First-principles data

Formula; Symmetry; Method; Remark; Heat of formation [eV per atom]
Sr4Ir2Pt2C3N; Fmmm; LAK; doubtful: it includes the strain energy of another functional's geometry; -0.51
SeZr; Cmcm; DFT (PBEsol); -; -1.42